First-principles data

Formula & Case & Method & Remark & Zr Bader charge [e] & Σq_Bader over the ligands [e] & Δz(Zr), outward positive [Å] & Minimum Zr-surface bond length [Å] & Number of unbroken bonds between the Zr atom and the surface \\
\hline
ZrF$_4$(100) in the β phase & top Zr atom (originally bonded to 6 F) carrying 2 hfac (the surface has 2 F fewer), lateral cell area of 1.54 nm² & r²SCAN+rVV10 & crowded by its periodic images & 2.89 & -1.29 & 0.18 & 2.07 & 5 \\